Simulation summary

crystal; symmetry; theory; maximum plasma frequency [eV]; plasma frequency anisotropy ωp,max/ωp,mid
NdPd2As2; I4/mmm; r2SCAN+rVV10; 4.94; 1.2
YHg3; P63/mmc; r2SCAN+rVV10; 5.24; 1.0
RbMo3O9; P6/mmm; r2SCAN+rVV10; 4.64; 1.6
PrRh2IrB2; Cmmm; r2SCAN+rVV10; 6.80; 2.1
La3Ac3B2N7; Cm; r2SCAN+rVV10; 2.21; 3.1
ThIr2PtB2; Cmmm; r2SCAN+rVV10; 8.25; 2.3
K2PdH3; Cmcm; r2SCAN+rVV10; 3.44; 1.3
Cs3Tl5; R3m; r2SCAN+rVV10; 1.64; 1.0